Within PBE+D3(BJ), Br2Cl3F3 [Cm] (-3.6% uniaxial strain along [010]) is found to have a longest Br–neighbour distance in the first coordination sphere of 2.207 angstrom and an avg. transverse strain εT of 0.213 %.
HgSrPBr [Pmm2] (+1% uniaxial strain along [010]) was studied in PBE+D3(BJ), where its longest Br–neighbour distance in the first coordination sphere equals 3.177 angstrom and its avg. transverse strain εT equals 0.011 %.
Rb3Ge3Br2ClI6 [Cm] (-0.75% biaxial strain in the (001) plane) was studied in GGA-PBEsol, where its longest Br–neighbour distance in the first coordination sphere equals 2.554 angstrom and its εzz (z normal to the (001) plane) equals 0.888 %.
TiMnO2Br2 [Pmm2] was studied in rev-vdW-DF2, where its longest Br–neighbour distance in the first coordination sphere equals 2.603 angstrom.
Within r2SCAN+D3(BJ), Be4I5Br3 [P1] (-1.5% biaxial strain in the (001) plane) is found to have a longest Br–neighbour distance in the first coordination sphere of 2.194 angstrom and an εzz (z normal to the (001) plane) of 1.147 %.
Within DFT-LDA, ordered CsNbI1.5Br1.5 [Amm2] is found to have a longest Br–neighbour distance in the first coordination sphere of 2.741 angstrom.
Within GGA-PBEsol, ordered AgCl0.8Br0.2 [C2/m] (+3% biaxial strain in the (001) plane) is found to have a longest Br–neighbour distance in the first coordination sphere of 2.854 angstrom and an εzz (z normal to the (001) plane) of -4.389 %.
ZrBr4 (zirconium tetrabromide) [P2/c] (-3% biaxial strain in the (001) plane) was studied in r2SCAN+D3(BJ), where its longest Br–neighbour distance in the first coordination sphere equals 2.811 angstrom and its εzz (z normal to the (001) plane) equals 2.721 %.
Within GGA-PBEsol, Ca6As2Cl3Br3 [Pmmm] is found to have a longest Br–neighbour distance in the first coordination sphere of 2.918 angstrom.